Within ωB97M-V//r2SCAN+rVV10, 3-hexyne adsorbed on SiOCH, modeled as methylated amorphous SiO₂ with 2.8 Si-CH₃ and 1.4 OH per nm² (1.45 nm² cell) (remark: not checked against measurements; one patch of a glass that a learned potential made; the slab may have a lower form) is found to have a molecular ΔE_ads (negative for binding) of -0.79 eV.